Computed values

Within DFT-r2SCAN, Y3Gd2P4 in C2/m is found to have a calculated band gap E_g of 0.00 eV. CoSr4O5 in P21/m was studied in r2SCAN+U, where its maximum on-site magnetic moment equals 2.44 Bohr magnetons, its volume magnetization μ_0M equals 0.00 T and its energy change from FM to the most stable non-FM ordering equals -41.2 meV per magnetic atom.